DFT results

Compound; Symmetry; Case; Theory; Remark; Result
Cu2NiSn(001) surface; Cmcm, no. 63; 6.5 Å film; BLYP; doubtful: it includes the strain energy of another functional's geometry; E_surf 0.69 J m⁻²
HfTaNbC3(010) surface; Imm2, no. 44; 11.2 Å film; DFT (r2SCAN); -; work function Φ 3.34 eV